Compound, System, Functional, Remark, Result
Cu + In system (two neutral atoms in free space), "Cu → In (at rest), vs. E_lab, classical scattering on the repulsive part of V(r), lowest state found", scalar-relativistic r2SCAN, not checked against measurements, S_n(E = 155 eV) 311 eV Å²; S_n(E = 466 eV) 595 eV Å²; S_n(E = 1553 eV) 1070 eV Å²; S_n(E = 4660 eV) 1720 eV Å²
P + Ca system (two neutral atoms in free space), "P → Ca (at rest), vs. E_lab, classical scattering on the repulsive part of V(r), lowest state found", scalar-relativistic r2SCAN, not checked against measurements, S_n(E = 177 eV) 292 eV Å²; S_n(E = 532 eV) 502 eV Å²; S_n(E = 1773 eV) 723 eV Å²; S_n(E = 5319 eV) 943 eV Å²
Cr + Mo system (two neutral atoms in free space), "Mo → Cr (at rest), vs. E_lab, classical scattering on the repulsive part of V(r), lowest state found", scalar-relativistic r2SCAN, not checked against measurements, S_n(E = 285 eV) 454 eV Å²; S_n(E = 854 eV) 901 eV Å²; S_n(E = 2845 eV) 1740 eV Å²; S_n(E = 8536 eV) 2690 eV Å²
H + Rh system (two neutral atoms in free space), "Rh → H (at rest), vs. E_lab, classical scattering on the repulsive part of V(r), lowest state found", scalar-relativistic r2SCAN, not checked against measurements, S_n(E = 10309 eV) 204 eV Å²; S_n(E = 30927 eV) 303 eV Å²; S_n(E = 103089 eV) 360 eV Å²; S_n(E = 309266 eV) 343 eV Å²
an isolated pair of neutral Ba and La atoms, "lowest electronic state found, classical scattering by the repulsive part of the potential, La striking Ba at rest, by laboratory energy", scalar-relativistic r2SCAN, not checked against measurements, S_n(E = 201 eV) 672 eV Å²; S_n(E = 603 eV) 1230 eV Å²; S_n(E = 2011 eV) 2180 eV Å²; S_n(E = 6034 eV) 3470 eV Å²
P + Br system (two neutral atoms in free space), "Br → P (at rest), vs. E_lab, classical scattering on the repulsive part of V(r), lowest state found", scalar-relativistic r2SCAN, not checked against measurements, S_n(E = 358 eV) 541 eV Å²; S_n(E = 1074 eV) 926 eV Å²; S_n(E = 3580 eV) 1510 eV Å²; S_n(E = 10739 eV) 2120 eV Å²
Cd + Ta system (two neutral atoms in free space), "Cd → Ta (at rest), vs. E_lab, classical scattering on the repulsive part of V(r), lowest state found", scalar-relativistic r2SCAN, not checked against measurements, S_n(E = 162 eV) 405 eV Å²; S_n(E = 486 eV) 786 eV Å²; S_n(E = 1621 eV) 1530 eV Å²; S_n(E = 4864 eV) 2600 eV Å²
an isolated pair of neutral Sr and Ru atoms, "lowest electronic state found, classical scattering by the repulsive part of the potential, Sr striking Ru at rest, by laboratory energy", scalar-relativistic r2SCAN, not checked against measurements, S_n(E = 187 eV) 421 eV Å²; S_n(E = 560 eV) 836 eV Å²; S_n(E = 1867 eV) 1580 eV Å²; S_n(E = 5601 eV) 2470 eV Å²
an isolated pair of neutral He and Sc atoms, "lowest electronic state found, classical scattering by the repulsive part of the potential, He striking Sc at rest, by laboratory energy", scalar-relativistic r2SCAN, not checked against measurements, S_n(E = 109 eV) 20.9 eV Å²; S_n(E = 327 eV) 28.4 eV Å²; S_n(E = 1089 eV) 34.5 eV Å²; S_n(E = 3267 eV) 31.7 eV Å²
Ge + Pt system (two neutral atoms in free space), "Pt → Ge (at rest), vs. E_lab, classical scattering on the repulsive part of V(r), lowest state found", scalar-relativistic r2SCAN, not checked against measurements, S_n(E = 369 eV) 675 eV Å²; S_n(E = 1106 eV) 1340 eV Å²; S_n(E = 3686 eV) 2520 eV Å²; S_n(E = 11058 eV) 4240 eV Å²
an isolated pair of neutral As and Tc atoms, "lowest electronic state found, classical scattering by the repulsive part of the potential, Tc striking As at rest, by laboratory energy", scalar-relativistic r2SCAN, not checked against measurements, S_n(E = 231 eV) 502 eV Å²; S_n(E = 692 eV) 953 eV Å²; S_n(E = 2307 eV) 1710 eV Å²; S_n(E = 6920 eV) 2750 eV Å²
Cr + Zn system (two neutral atoms in free space), "Zn → Cr (at rest), vs. E_lab, classical scattering on the repulsive part of V(r), lowest state found", scalar-relativistic r2SCAN, not checked against measurements, S_n(E = 226 eV) 389 eV Å²; S_n(E = 677 eV) 692 eV Å²; S_n(E = 2257 eV) 1200 eV Å²; S_n(E = 6772 eV) 1880 eV Å²